Ta3NbSe2 in P4mm; r2SCAN+D4; enthalpy of formation -0.6 eV atom⁻¹
PdSe in P42/mbc; DFT-r2SCAN; enthalpy of formation -0.4 eV atom⁻¹
ScFeSi in Pnma, no spin; DFT-r2SCAN; enthalpy of formation -0.5 eV atom⁻¹
TmZrNi₈As₄ in No. 65; DFT-r2SCAN; enthalpy of formation -0.6 eV atom⁻¹